Simulation summary

- In3BiSe (001) surface in P21/m, no. 11, 9.6 Å film: DFT (r2SCAN) surface energy γ 0.4 J m⁻²
- Li2AcBS4 (100) surface in I-42m, no. 121, 12.6 Å film: hybrid DFT (HSE06) surface energy γ 0.7 J m⁻²